First-principles data

crystal  space group  system  method  near-Fermi-level density of states (DOS, window half-width ≈ 0.2 eV) [states/eV per atom]
trigonal HfTaS3Se  #156  ε = -2.25% along [1-100], all other strain components zero  LDA  0.357
rhombohedral HfNiSi4  #166  -  GGA-PBE  0.321